DFT results

compound; symmetry; theory; result
La3ScSb4 (lanthanum scandium antimonide); P2/c, monoclinic; r²SCAN+rVV10; "band center ε_5s − E_F of occupied Sb states -8.63 eV; antimony 5p occupation number per atom 3.8; band center ε_5p − E_F of occupied Sb states -1.83 eV"
La2Ni3AgAs4 (lanthanum nickel silver arsenide); P-4m2, tetragonal; r²SCAN; "band center ε_4d − E_F of occupied Ag states -5.67 eV; arsenic 4s occupation number per atom 1.6; band center ε_4s − E_F of occupied As states -11.64 eV; arsenic 4p occupation number per atom 3.7; band center ε_4p − E_F of occupied As states -3.93 eV"
EuCd2P2 (europium cadmium phosphide); P-3m1, trigonal; r²SCAN; band center ε_3p − E_F of occupied P states -3.54 eV
Zr2V4Si3C3; C2/c; r²SCAN; band center ε_2p − E_F of occupied C states -4.28 eV
Y5SbS4; Immm, orthorhombic; r²SCAN; band center ε_3p − E_F of occupied S states -5.45 eV
Ce3NiS6; Cmc21; r²SCAN; band center ε_3p − E_F of occupied S states -2.78 eV
La4IrAsTe2; P2/m, monoclinic; r²SCAN+rVV10; "band center ε_4s − E_F of occupied As states -10.46 eV; arsenic 4p occupation number per atom 3.8; band center ε_4p − E_F of occupied As states -2.46 eV; tellurium 5s occupation number per atom 1.6; band center ε_5s − E_F of occupied Te states -11.63 eV; tellurium 5p occupation number per atom 4.5"
Cs3Tl2Br7 (cesium thallium bromide); I4/mmm, tetragonal; r²SCAN+rVV10; band center ε_4p − E_F of occupied Br states -2.53 eV
GeI3Br4; Amm2, orthorhombic; r²SCAN+rVV10; band center ε_4p − E_F of occupied Br states -3.34 eV
NiUSe3 (nickel uranium selenide); Pnma, orthorhombic; r²SCAN; band center ε_4p − E_F of occupied Se states -3.35 eV
Sc4C2PS; P-6m2, hexagonal; r²SCAN; band center ε_3p − E_F of occupied S states -3.42 eV
Y8Ge3BiTe4; R-3m, rhombohedral; r²SCAN+rVV10; band center ε_5p − E_F of occupied Te states -3.85 eV
La6As2Se3S; C2/m, monoclinic; r²SCAN+rVV10; "band center ε_4p − E_F of occupied As states -2.68 eV; selenium 4p occupation number per atom 4.5; band center ε_4p − E_F of occupied Se states -4.28 eV; sulfur 3p occupation number per atom 4.5; band center ε_3p − E_F of occupied S states -4.65 eV"
PdSb3Se6; P2_1/m, monoclinic; r²SCAN+rVV10; band center ε_4p − E_F of occupied Se states -3.35 eV
La6GeAs2Te3; C2/m, monoclinic; r²SCAN+rVV10; "band center ε_5s − E_F of occupied Te states -11.85 eV; tellurium 5p occupation number per atom 4.4; band center ε_5p − E_F of occupied Te states -3.58 eV"
Sn4AsTe2Se; P2/m, monoclinic; r²SCAN+rVV10; "band center ε_4p − E_F of occupied As states -3.00 eV; tellurium 5s occupation number per atom 1.8; band center ε_5s − E_F of occupied Te states -11.43 eV; tellurium 5p occupation number per atom 4.3; band center ε_5p − E_F of occupied Te states -2.98 eV; selenium 4p occupation number per atom 4.5"